Computed values

formula; symmetry; functional; remark; calculated electronic band gap [eV]
MgBeCd4Se2Te4; C2; PBEsol+D3(BJ); -; 0.93
NbMoRu; P4/nmm; HSE12s; -; 0.00
ScW; P4/nmm, tetragonal; HSE06; -; 0.00
GeSi₅TaTi₂; C2, monoclinic; LDA; -; 0.00
Al₂As₄BGa; P3m1, trigonal; HSE06; -; 0.71
Mo₂Ti; Cmmm, orthorhombic; HISS; -; 0.00
tin monocarbide; P3m1, trigonal; optB88-vdW; doubtful: the pseudopotential, basis or grid may have caused an error; 1.68
Bi₄S₃SeTe₂; Pm, monoclinic; rVV10; -; 0.77